DFT results

| compound | space group | system | functional | remark | result |
|---|---|---|---|---|---|
| AlSb | F-43m | Cu on Al's site, charge -2 | r2SCAN meta-GGA | - | Cu off-centering distance d_off 0.01 Å |
| COOH* → CO2* + H* on the Si-terminated (10-11) surface of hexagonal MoSi2 | - | - | RPBE//rev-vdW-DF2 | the surface itself rearranges | activation barrier relative to the adsorbed reactant 0.88 eV |
| Si DB with Si_2O backbonding near the interface of HfO2/SiO2/Si(001) | - | 0.6 Å into the Si from interface 1, the upper (001) face of Si against SiO2, total charge 0, reaction: Si-H + H2O → Si-OH + H2 | HISS + transition-state theory with a kT/h prefactor | one path at one site in one model; the molecule starts bonded to another atom; not checked against measurements | log₁₀ of the forward reaction rate (s⁻¹) including zero-point energy at 125 °C -32.8; log₁₀ of the forward reaction rate (s⁻¹) including zero-point energy at 400 °C -13.9 |
| gas-phase ion-pair formation e⁻ + MnCp → Mn⁺ + Cp⁻ + e⁻ | - | - | r²SCAN-D4//ωB97X-D3(BJ) | not checked against measurements | 0 K thermochemical threshold energy 8.14 eV |
| 3C-silicon carbide | - | S_C center, charge +2 | r2SCAN meta-GGA | - | S off-centering distance d_off 0.00 Å |
| BuNH2 adsorbed on bare TiN(100) | - | coverage 0.86 per nm², intact | vdW-DF2 | the same calculation in r2SCAN+rVV10 missed its lab check | adsorption energy (negative if bound) -1.07 eV |
| the reactant complex of the gas-phase protolysis TaF5 + N2H4 → Ta(NH2NH)F4 + HF | - | singlet | PBE0-D3(BJ)//ωB97X-D3(BJ) | not checked against measurements | relative enthalpy at 298 K (vs. separated reactants) -131.3 kJ mol⁻¹ |
| an O vacancy with added H near the interface of HfO2 on Si(001) | - | 0.3 Å into the amorphous HfO2 from interface 1, the upper (001) face of Si against HfO2 | r2SCAN meta-GGA | one site in one model; a lower structure may be missing; the passivant doesn't stay bonded at the defect; the defect moves or rebonds away from this site; not checked against measurements | hydrogen binding energy (positive when bound, relative to the free atom) for a charge-conserving reaction at q = +2 3.93 eV |
| system of two uncharged Hg atoms in free space | - | lowest electronic state found, classical scattering by the repulsive part of the potential, by centre-of-mass energy | scalar-relativistic PBE0 | not checked against measurements | transport cross-section σ_tr at E = 100 eV 6.29 Å²; transport cross-section σ_tr at E = 300 eV 4.14 Å²; transport cross-section σ_tr at E = 1000 eV 2.42 Å²; transport cross-section σ_tr at E = 3000 eV 1.40 Å² |
| ethylenediamine-mediated aqueous Si–N bond hydrolysis in the SiF3-N(SiH3)2 cluster model of SiN_x | - | 3 further explicit waters, etchant at 1 mol/L, associative path | r²SCAN-D4/SMD//B3LYP-D4 | this method missed its lab check | ΔG(separated reactants → reactant complex) at 25 °C 24.5 kJ mol⁻¹; ΔG for forming the first intermediate, an adduct, from the separate reactants at 25 °C -4.2 kJ mol⁻¹; Gibbs free energy change from the separated reactants to the second intermediate, an adduct, at 25 °C -57.2 kJ mol⁻¹; third transition-state free energy at 25 °C for silicon–oxygen bond formation with hydrogen transfer, referenced to infinitely separated reactants -17.5 kJ mol⁻¹; G(INT3, adduct) − G(separated reactants) at 25 °C -36.0 kJ mol⁻¹; Gibbs free energy change at 25 °C from the separated reactants to transition state 4 (H-transfer step) -19.5 kJ mol⁻¹ |
| gaseous Zr(NMe2)3⁺ | - | singlet, cation of: tris(dimethylamido)zirconium | ωB97X-D3(BJ) | - | net atomic charge of zirconium in the Hirshfeld scheme 0.90 e; net charge on each dimethylamido ligand from Hirshfeld population analysis 0.04 e |
| 0°-aligned MoSe2 homobilayer with a lateral offset midway between those of AbA BcB and AbA CaC stacking | - | at -1% biaxial strain, sites lettered from the bottom, anions in capitals | r²SCAN+rVV10 | not checked against measurements | relative energy with respect to AbA BcB stacking 14.29 meV per unit cell; vertical separation between the closest atomic planes of neighboring layers 3.381 Å |
| antipolar orthorhombic ZrO2 (Pbca) with 6.25 cat.% Al, 6.25 cat.% Ga and charge-compensating oxygen vacancies (3.12% of O sites) | - | stress-free, one quasi-random Zr28Al2Ga2O62 cell | r²SCAN+rVV10 | not checked against measurements; the polar phase is strongly distorted | ΔE vs. Pca2_1 26.7 meV per formula unit |
| F migration toward the Al/Co-terminated (110) face of CoAl from just beneath it | - | 1.5 F atoms/nm², from its most stable site up to 2.15 Å deep to that on the surface | rev-vdW-DF2 | not checked against measurements | overall classical barrier height (ZPE excluded) 0.04 eV; ZPE correction to the activation energy -0.03 eV; kinetic prefactor (300 °C) 7.5e+12 s⁻¹ |
| Nb | Im-3m | free-standing 2.99 nm thick (100) film, 18 atomic layers, 300 K, current along [001] | PBEsol + non-self-consistent spin-orbit coupling on rescaled r²SCAN geometries | not checked against measurements | ballistic conductance per width G/W at -0.2 eV relative to the Fermi level 64.3 G₀/nm; ballistic conductance per width G/W at -0.1 eV relative to the Fermi level 59.3 G₀/nm; ballistic conductance per width G/W at +0.1 eV relative to the Fermi level 49.8 G₀/nm; ballistic conductance per width G/W at +0.2 eV relative to the Fermi level 42.9 G₀/nm |
| m-hafnia | - | V_O center, in its lowest form at each charge | DD-r²SCAN | not checked against measurements | Ω_rel for q = +2 with E_F at the valence-band maximum -0.5 Å^3; trace of the relaxation volume tensor for q = +2, E_F at the CBM 2.0 Å^3; dE_f/dε_∥ ((001) biaxial strain, tension positive, charge state +2, E_F = E_VBM) 35 meV/%; ∂E_form/∂ε for [100] uniaxial loading with free lateral relaxation, tensile strain positive, charge +2, Fermi energy at the VBM 52 meV/% |
| an O vacancy near the interface of amorphous Al2O3 on amorphous SiO2 | - | 0.6 Å into the amorphous Al2O3 from interface 1, total charge +1, reaction: H in the O vacancy → the vacancy + H on a nearby anion | r2SCAN meta-GGA | one path at one site in one model; only H's modes are counted; not checked against measurements | vibrational zero-point term in the forward activation barrier for ¹H -0.104 eV; zero-point energy contribution to the forward reaction barrier for deuterium -0.073 eV; ΔZPE of the reverse barrier with hydrogen -0.157 eV; zero-point shift of the backward barrier, ²H -0.111 eV; ZPE(final state) − ZPE(initial state), H isotope 0.054 eV; ZPE correction to the reaction energy (D) 0.038 eV |
| reaction MoOCl3(gas) + 3/2 H2O(gas) ⟶ Mo(solid) + 5/4 O2(gas) + 3 HCl(gas) | - | - | ωB97M(2) with measured sublimation enthalpies | the same calculation in ωB97M-V missed its lab check | change in enthalpy on reaction, ΔH, at 298 K 5.85 eV |
| CH3NCH2 adsorbate on the Al/Ir-terminated IrAl(110) facet | - | - | detailed balance with unit sticking on rev-vdW-DF2 | this method missed its lab check on binding energies | log10 of the desorption rate constant in s⁻¹ at 200 °C 1.4; log10 of the desorption rate constant in s⁻¹ at 300 °C 4.3; log10 of the desorption rate constant in s⁻¹ at 400 °C 6.3 |
| Si(CH3)3 on W(110) | - | - | rev-vdW-DF2 | - | shortest Si–W bond length between adsorbate and surface 2.62 Å; shortest C–W bond length between adsorbate and surface 2.65 Å; shortest H–W bond length between adsorbate and surface 2.14 Å; largest C-Si bond length inside the adsorbate 1.92 Å |
| Si-terminated IrSi(011) with one Ir atom 0.6 Å below the surface replaced by Ga | - | axes b < a < c, Ga relaxes off the site | BEEF-vdW on rescaled rev-vdW-DF2 geometries | the same calculation in rev-vdW-DF2 missed its lab check on pure metals; reference state: a whole plane shifted sideways, so it may depend on the slab's size | ΔE_seg (this site minus the equivalent site at 3.5 Å depth) -0.67 eV |
| zinc-blende Si0.5Ge0.5 | - | C_Si center, an ordered alloy, charge 0, atom: Ge with 1 C at 2.10 Å and 3 Si at 2.44 to 2.45 Å, 2.1 Å from the defect | HSE06 ΔSCF on r²SCAN geometries | such values missed their lab check; metastable, as the same atoms form a lower defect; one k-point can split like atoms by about 0.3 eV | Ge 2p core-electron binding energy shift (ΔCEBE) relative to the pristine lattice 0.37 eV |
| zirconium mononitride (ZrN) | Fm-3m, No. 225 | interstitial Cu (Cu_i) diffusion | HSE06 on r²SCAN geometries | not checked against measurements; a hybrid on so coarse a k-mesh is unreliable in a metal | migration barrier in all three dimensions 1.01 eV |
| HfZrO4 | Pc | La on Hf's site, an ordered alloy, in its lowest form at each charge | HSE06 hybrid DFT | not checked against measurements | lowest diagonal component of the elastic dipole tensor in its principal axes, for charge state -1 and a Fermi level at the valence band edge (positive if it swells the crystal) 15.1 eV; elastic dipole P_mid (intermediate eigenvalue, positive for outward expansion of the crystal), charge -1, E_F = VBM 19.1 eV; P_max(q = -1, E_F = E_VBM), largest eigenvalue of the elastic dipole tensor (positive = expansion) 25.2 eV |
| pseudomorphic W on bare ZrN(100) | - | - | RPBE | the same calculation in r2SCAN+rVV10 missed its lab check on wetting | per-atom energy of deposited monolayer 1 relative to the unstrained bulk metal (negative if the film wets the substrate) 2.68 eV; differential formation energy per atom of monolayer 2 (reference: unstrained bulk metal) -1.01 eV; differential formation energy per atom of monolayer 3 (reference: unstrained bulk metal) 0.46 eV; areal energy cost of depositing the first monolayer from the bulk metal (negative if favorable) 4.10 J/m^2; binding energy per atom of the first monolayer relative to free atoms (positive = bound) 4.98 eV |
| gas-phase dissociative electron attachment e⁻ + SnMe2(OMe)2 → SnMe(OMe)2⁻ + CH3 | - | - | PBE0-D3(BJ)//ωB97X-D3(BJ) | not checked against measurements | 0 K thermochemical threshold energy 0.46 eV |
| ZrO2 + 12.5 at.% Nd (cation basis), orthorhombic Pbca, antipolar, with 3.12% of O sites empty to balance the dopant charge | - | stress-free, one quasi-random Zr28Nd4O62 cell | HSE06 on r²SCAN+rVV10 geometries | not checked against measurements; the polar phase is strongly distorted | ΔE vs. Pca2_1 8.6 meV per formula unit |
| flake-C10 adsorbed on Ru(0001) | - | flake-C10: two fused rings of six bare carbon atoms | rev-vdW-DF2 | - | shortest C–Ru bond length between adsorbate and surface 1.99 Å; longest C–C bond in the adsorbed species 1.52 Å |
| Si(100)-(2×1):Cl with Cl–Si–Si–Cl dimers | - | surface Cl atom (bonded to Al of the adsorbate; 2.5 Å above the adsorbate-free surface's top heavy atom) beside reacted AlMe2Cl (split into CH3AlCl2 (with Cl from the slab, with no bond to the surface) and CH3 (on Si)), coverage 0.85 per nm² | r²SCAN on r²SCAN+rVV10 geometries | other products may be lower | ground-state Bader charge of Cl -0.81 e; atoms-in-molecules (AIM) charge on Cl with the core vacancy present and its charge counted 0.02 e |
| amorphous SiO2 surface bearing 4.1 OH groups per nm² | - | reaction [CH3O3S]* + MoO2Cl2 → Cl* + [CH3O3S]MoO2Cl at a full inhibitor layer of methanesulfonic acid (bound by MeSO3H + OH* → CH3SO3* + H2O; 3.4 per nm²), 1.45 nm² cell, gas at 10 Pa | transition-state theory on HSE06-D3(BJ)//r²SCAN+rVV10 | not checked against measurements; an unconfirmed saddle; one patch of a glass that a learned potential made; the slab has a lower form; with estimated vibrations | Arrhenius activation energy of the reaction from the adsorbed state at 400 °C 1.68 eV; log10 of the rate constant from the adsorbed state in s⁻¹ at 400 °C -0.2; log10 of the backward rate constant (s⁻¹) at 400 °C 5.2; log10 of the reactive sticking coefficient at 400 °C -12.4 |
| amorphous TiO2 surface bearing 4.1 OH groups per nm² | - | reaction O-H* + MoO2(acac)2 → O-MoO(OH)(acac)2* (MoO2(acac)2 = bis(acetylacetonato)dioxomolybdenum), 1.46 nm² cell | ωB97M-V//r²SCAN+rVV10 | r2SCAN+rVV10 missed its lab check on barriers; a higher saddle may lie on the way; a lower path may exist; a lower, reacted state exists; one patch of a glass that a learned potential made | reaction barrier from the adsorbed state 1.46 eV |
| a (111) superlattice of perovskite SrTiO3 and SrSnO3 | - | 3 and 1 cation planes in turn, stress-free | DFT (PBEsol) | not checked against measurements | excess energy over a mechanical mixture of 0.75 perovskite SrTiO3 and 0.25 perovskite SrSnO3 38.7 meV per formula unit |